Hf3TiO8 (Pm-3m, #221) by rev-vdW-DF2 => VRH shear modulus G 94.63 GPa, Young's modulus (Voigt–Reuss–Hill average) 253.0 GPa, isotropic Poisson ratio (VRH) 0.337